vacancy-compensated antipolar Pbca-ZrO2 (3.12 cation% La, 3.12 cation% Al, 1.56% of O sites vacant), stress-free, one quasi-random Zr30LaAlO63 cell
functional: r2SCAN+rVV10
remark: not checked against measurements
shortest lattice parameter of the pseudocubic cell: 5.033 Å
intermediate edge length of the pseudocubic cell: 5.091 Å
largest pseudocubic lattice parameter: 5.252 Å

Pca2₁ HfO2 with an uncompensated oxygen-vacancy concentration of 1.56% of the O sublattice, clamped to the polar phase's (111) plane at 0% biaxial strain, in its own lowest orientation, Hf32O63 cell
functional: r2SCAN
remark: not checked against measurements
shortest lattice parameter of the pseudocubic cell: 5.030 Å
intermediate edge length of the pseudocubic cell: 5.052 Å
largest pseudocubic lattice parameter: 5.242 Å